Simulation summary

zinc blende AlN with Zn on 16.7% of the cation sites and Ta on 8.33% of the cation sites (stress-free, one quasi-random Al36Zn8Ta4N48 cell) was studied in r²SCAN (remark: not checked against measurements), where its lattice constant a equals 4.449 Å.